First-principles data

When Ga(Sn) in rutile SnO₂ (charge 0, spin 1/2, about C2v symmetry, nucleus: Sn with 6 O at 2.05 to 2.09 Å, 3.72 Å from the atom with the most spin, mean of 2 alike) is calculated with DD-PBE0 on HSE06 geometries (remark: the isotropic part lacks core polarization), the isotropic ¹¹⁹Sn hyperfine coupling constant A_iso is 15.7 MHz and the anisotropic ¹¹⁹Sn hyperfine coupling constant b (A∥ = a + 2b) is -0.43 MHz.

When the Al adatom on Al-terminated I4/mmm Al4Ca(101) (ideal cut, lowest-energy termination) is calculated with RPBE + transition-state theory with r2SCAN vibrations (remark: the same calculation in r2SCAN missed its lab check on pure metals' adatoms; this ideal face wouldn't be stable in equilibrium), the base-10 logarithm of the defect diffusion coefficient (cm²/s) parallel to [010] at 300 °C is -5.5.

When B at a Σ = 5 (001) twist boundary in fcc Rh (minimum-energy interstitial configuration, one solute per 0.72 nm²) is calculated with r2SCAN (remark: this method missed its lab check), the E_seg relative to an interstitial site in bulk Rh (negative if bound) is -0.96 eV.

We ran ωB97M-V//ωB97X-D3(BJ) on the gas-phase ion-pair formation e⁻ + AlMe3(NMe3) → AlMe2(NMe3)⁺ + CH3⁻ + e⁻ (remark: not checked against measurements) and found that its minimum energy thermochemically required for the reaction at 0 K is 8.27 eV.

When an isolated pair of neutral Zn and Zr atoms (lowest electronic state found, classical scattering by the repulsive part of the potential, by centre-of-mass energy) is calculated with scalar-relativistic r2SCAN (remark: not checked against measurements), the MTCS at 100 eV is 4.09 Å², the MTCS at 300 eV is 2.51 Å², the MTCS at 1000 eV is 1.40 Å² and the MTCS at 3000 eV is 0.747 Å².

We ran PBEsol + Boltzmann transport with a constant mean free path on Ni2NbSn (space group Fm-3m) (r2SCAN structure) (remark: not checked against measurements; the lattice has imaginary phonons at 295 K in one or more functionals) and found that its transverse ordinary magnetoresistance Δρ/ρ0 (three-axis mean, B × mean free path = 100 T·nm) is 0.25 %, its transverse ordinary magnetoresistance Δρ/ρ0 (three-axis mean, B × mean free path = 1000 T·nm) is 11 %, its three-axis-averaged longitudinal orbital magnetoresistance at Bλ = 100 T·nm is 0.25 % and its three-axis-averaged longitudinal orbital magnetoresistance at Bλ = 1000 T·nm is 9.5 %.

When an O atom (bonded to C and Si, and to Si of the surface; O-C 1.44 Å, O-Si 1.92 Å, O-surface Si 1.75 Å) of intact adsorbed Si(nPr)(OMe)3 on dehydrated a-SiO₂ surface carrying free OH groups (1.4 per nm²) alongside strained, exposed Si atoms (areal coverage of 0.69 per square nanometer) is calculated with r2SCAN ΔSCF on r2SCAN+rVV10 geometries (remark: its lab check passed, but had no case like this; one small patch, and a learned potential made the glass; the surface is metastable, as it has a lower form), the O 1s core-electron binding energy (CEBE) from the adsorbate-free substrate's vacuum level on a scale anchored to one measured line is 539.43 eV, the ΔEB(O 1s) relative to the substrate line is 1.26 eV, the initial-state part of BE(O 1s) − BE(substrate O 1s) is 1.50 eV and the screening component of the substrate-referenced oxygen 1s binding-energy shift is -0.24 eV.

When the gas-phase reaction GaMe2(NEt2) → GaHMe2 + EtN=CHMe is calculated with r2SCAN-D4//PBE0-D3(BJ) (remark: not checked against measurements), the ΔH(298 K) of reaction is 122.0 kJ mol⁻¹.

When the reaction BHCl2* → BHCl* + Cl* on Mo(110) is calculated with RPBE//rev-vdW-DF2 (remark: not checked against measurements), the ΔE_rxn (species adsorbed separately) is -0.92 eV.

We ran RPBE//rev-vdW-DF2 on CH on Si-terminated tetragonal MoSi₂(112) with 7.3 preadsorbed Si atoms/nm² (cell cross-section 1.24 nm^2) (remark: the same calculation in rev-vdW-DF2 missed its lab check on clean surfaces; the surface itself rearranges; the search may have missed a lower arrangement of the layer) and found that its ΔE_ads relative to the clean surface (positive = weaker adsorption) is 0.36 eV.

When the removal of one surface atom as TiCl4(g) on HCl/anatase-TiO₂(101) (coverage 7.8 nm⁻², clean starting surface) (1.16 nm^2 surface supercell) is calculated with r2SCAN+rVV10 (remark: not checked against measurements; an upper bound), the removal energy at the easiest site found, with any ligands taken from the surface is 1.84 eV.

We ran PBEsol on Al₂Ca (space group Fd3̄m) (remark: not checked against measurements) and found that its Schottky defect formation energy per formula unit, non-interacting defects is 4.29 eV, its antisite defect pair formation energy in the dilute limit, without binding energy is 2.97 eV, its formation energy of an Al Frenkel pair (isolated vacancy and interstitial) is 4.28 eV and its formation energy of an Ca Frenkel pair (isolated vacancy and interstitial) is 6.34 eV.

We ran r2SCAN+rVV10 on rescaled rev-vdW-DF2 geometries on a layer of atomic H on the Ir(111) surface (15.5 H atoms per nm²) (remark: the same calculation in rev-vdW-DF2 missed its lab check on pure metals) and found that its mean adsorption energy per H atom (H taken from gaseous ½ H2, negative if exothermic) is -0.46 eV.

We ran r2SCAN+rVV10 on an O atom (bonded to C, and to Ge of the surface) of intact adsorbed acetic acid on clean Ge(100)-p(2×2) with buckled dimers (areal coverage of 0.78 per square nanometer) and found that its O-C bond distance is 1.24 Å, its O(adsorbate)-Ge(surface) bond distance is 2.04 Å and its vertical position with respect to the top non-H surface atom prior to adsorption is 1.1 Å.

We ran DD-PBE0 on oxygen interstitial defect in a-In-Ga-O, In/Ga = 1/1 (site geometry at q = 0: peroxide, O(1)–Ga 1.90 Å, O(1)–In 2.18, 2.53 Å, O(2)–In 2.13, 2.43 Å, EF = EC, ½O₂ reference) (remark: a learned potential made the glass; not checked against measurements, and a related check on crystals missed; a single hole may be bound too weakly; one site in one model) and found that its energy required to form the defect in charge state -1 is -0.01 eV.

When a single N atom adsorbed on the pristine β-Mo₂N(001) surface is calculated with rev-vdW-DF2 (remark: the same calculation in r2SCAN+rVV10 missed its lab check on barriers), the hopping barrier along the easiest diffusion direction is 1.335 eV and the hopping diffusion barrier along the second easiest direction is 2.317 eV.

When a surface As atom (bonded to 3 Ga, and to Hf of the adsorbate; 0.3 Å below the adsorbate-free surface's top heavy atom; one of 2 alike) beside the adsorbed product of the step Hf(NMe2)4 → Hf(NMe2)3* + NMe2* on bare GaAs(110) (coverage 0.74 per nm²) is calculated with HSE06 ΔSCF on r2SCAN+rVV10 geometries (remark: its lab check passed, but had no case like this; its calibration, in a metal, may not carry over; the product may have lower forms), the As 3d5/2 core-electron binding energy (CEBE) from the adsorbate-free substrate's vacuum level on a scale anchored to one measured line is 45.73 eV.

When As(Al) in α-Al₂O₃ (defect charge -1, electron spin 1/2, point symmetry ~C3) is calculated with r2SCAN on HSE06 geometries, the summed spin population Σρ(Al) is 0.02 electrons, the summed spin population Σρ(As) is 0.64 electrons and the summed spin population Σρ(O) is 0.34 electrons.

When CH2NH adsorbed on Ru(10-11) is calculated with optB88-vdW//rev-vdW-DF2 (remark: the same calculation in rev-vdW-DF2 missed its lab check), the adsorption energy ΔE_ads (exothermic negative) is -2.31 eV and the E_form (ref. CH₄(g), NH₃(g), H₂(g)) is 0.04 eV.

When a Pca2_1 HfO₂ (011) slab in vacuum (8 cation layers) (polar axis: c, cell area: 37 Å², adsorbed H₂O: 2 per face, H⁺ moved from positive to negative face: 1) is calculated with r2SCAN+rVV10 (remark: not checked against measurements; sensitive to the arrangement of H; the k-mesh can miss a band edge), the IP of the P+ surface is 7.19 eV, the ionization energy (IE) at the face with negative polarization charge is 5.81 eV, the Eea (positively polarised face) is 2.48 eV, the χ (P⁻ surface) is 1.11 eV and the theoretical bandgap (counting any surface states) is 4.70 eV.

When hydrogen interstitial defect in a-In-Ga-O, In/Ga = 3/1 (N = 180 atoms, sample 5, EF − E_CBM = 0, with respect to ½H₂) is calculated with HSE06 (remark: a learned potential made the glass; not checked against measurements), the lowest defect formation energy over all sites, charge state +1 is -1.45 eV, the ΔEf(q = -1) at the lowest-energy site, with q = -1 limited to the hydride is 1.07 eV and the energy of formation at the most favourable site as a hydroxyl group with two neighbouring trapped electrons (charge -1) is 0.20 eV.

We ran PBE0-D3(BJ)//ωB97X-D3(BJ) on the gas-phase dissociation BCl(OtBu) → BCl + OtBu (remark: not checked against measurements) and found that its BDE at 0 K is 4.39 eV.

We ran LDA on r2SCAN+rVV10 geometries on the 180° domain wall on (100) in tetragonal BaTiO3 (with a and b clamped to SrTiO3) (remark: not checked against measurements; may not be converged with the cell's length) and found that its Peierls energy barrier for one-step translation of the whole domain wall is 94.2 mJ/m².

When gaseous NHMe (name: methylaminyl radical) is calculated with r2SCAN-D4//ωB97X-D3(BJ) (remark: not checked against measurements), the ionization energy without geometry relaxation is 10.35 eV, the adiabatic ionisation energy to the rearranged cation is 6.19 eV, the vertical electron affinity is 0.10 eV and the vertical photodetachment energy of the anion is 0.28 eV.